{"compound": "MoSi2(001) on Rb2PtC2(10-10)", "method": "r2SCAN+rVV10", "remark": "this method failed a lab check: work of separation", "W_sep [J/m²]": 0.44}
{"compound": "CoSi(100) on cubic CsPbBr3(100)", "method": "r2SCAN+rVV10", "remark": "this method failed a lab check: work of separation", "W_sep [J/m²]": 0.87}